First-principles data

Calculations on spinel zinc gallate with r2SCANh yield a formation energy of -2.04 eV per atom.
With r2SCAN+rVV10, we obtain for Ge₂Sb₂S₅ in P3̄m1, trigonal a formation energy of -0.18 eV per atom.
Calculations on Li3NbS4 in P-43m with r2SCAN yield a formation energy of -1.30 eV per atom.
With r2SCAN, we obtain for Zr2SnC MAX phase in P63/mmc a formation energy of -0.88 eV per atom.
Calculations on Tm3InN in Pm-3m with r2SCAN yield a formation energy of -1.22 eV per atom.
Calculations on Ta₂TiSe₄ in C2/m, monoclinic with r2SCAN+rVV10 yield a formation energy of -1.04 eV per atom.
With PBEsol, we obtain for Hf₃NaN₄ in P6₃/mmc, hexagonal a formation energy of -1.60 eV per atom.
Calculations on ordered In₀.₂Ga₀.₈Sb in Imm2, orthorhombic with r2SCAN yield a formation energy of -0.23 eV per atom.
With rev-vdW-DF2, we obtain for Bi₄AsSe₇ in P3̄m1, trigonal a formation energy of -0.28 eV per atom.
Calculations on AlHf₃N in Cmcm, orthorhombic with r2SCAN yield a formation energy of -1.05 eV per atom.
Calculations on Al₂PbTe₄ in P4/nbm, tetragonal with r2SCAN+rVV10 yield a formation energy of -0.51 eV per atom.
With r2SCAN, we obtain for HgCu₂SiSeS₃ in Cm, monoclinic a formation energy of -0.46 eV per atom.
Calculations on Au₃Cs₃As₂ in R3̄m, rhombohedral with r2SCAN+rVV10 yield a formation energy of -0.59 eV per atom.
With r2SCAN, we obtain for CaCu2Si in P21/c a formation energy of -0.31 eV per atom.
Calculations on ScZr2N3 in Immm with r2SCAN yield a formation energy of -2.06 eV per atom.
Calculations on Al₃ZnPd₄ in R3, rhombohedral with r2SCAN yield a formation energy of -0.81 eV per atom.
When Lu2O3 (Ia-3) is measured, the formation enthalpy is -1878.2 kJ/mol (cubic, 298 K). Calculations on cubic lutetium oxide with r2SCAN yield a formation energy of -3.86 eV per atom.
Calculations on PtSeS in P3m1 with r2SCAN+D4 yield a formation energy of -0.44 eV per atom.
Calculations on AuY₂ in Pnma, orthorhombic with rev-vdW-DF2 yield a formation energy of -0.69 eV per atom.
With r2SCAN, we obtain for Pt₃Ca in Pm3̄m, cubic a formation energy of -0.64 eV per atom.
With HSE06+D3, we obtain for Ga₂GeTe in I4̄2d, tetragonal a formation energy of -0.21 eV per atom.
With r2SCAN, we obtain for Nb₅Si₃B in P6₃/mcm, hexagonal a formation energy of -0.75 eV per atom.
Calculations on MgNaBO₃ in C2/c, monoclinic with r2SCAN yield a formation energy of -2.63 eV per atom.
With r2SCAN+rVV10, we obtain for Ga₂GeO₅ in Pnnm, orthorhombic a formation energy of -2.02 eV per atom.